{"compound": "cadmium-doped wurtzite ZnS (25% of cation sites)", "system": "0 GPa, Zn36Cd12S48 quasirandom supercell, single configuration", "method": "r2SCAN+rVV10", "remark": "not checked against measurements", "unit-cell parameter a [angstrom]": 3.877, "unit-cell edge c [angstrom]": 6.347}
{"compound": "GaN, layered hexagonal, buckling suppressed by constraint, cation-site dopants Zn (12.5%) and Hf (12.5%)", "system": "0 GPa, Ga36Zn6Hf6N48 quasirandom supercell, single configuration", "method": "r2SCAN+rVV10", "remark": "not checked against measurements", "unit-cell parameter a [angstrom]": 3.365, "unit-cell edge c [angstrom]": 4.703}
{"compound": "wurtzite AlN co-doped with Mg (16.7% of cation sites) and Hf (16.7% of cation sites)", "system": "film orientation (0001), -2% biaxial strain, Al32Mg8Hf8N48 simulation cell, one quasi-random structure", "method": "r2SCAN+rVV10", "remark": "not checked against measurements", "unit-cell parameter a [angstrom]": 3.171, "unit-cell edge c [angstrom]": 5.130}
{"compound": "polar orthorhombic Hf0.5Zr0.5O2 (space group 29) with cation-site Mg at 3.12% and compensating O vacancies on 1.56% of the O sublattice", "system": "film orientation (001), -3% biaxial strain, Zr16Hf15MgO63 simulation cell, one quasi-random structure", "method": "r2SCAN+rVV10", "remark": "not checked against measurements", "unit-cell parameter a [angstrom]": 5.084, "b-axis lattice parameter [angstrom]": 4.887, "unit-cell edge c [angstrom]": 5.180}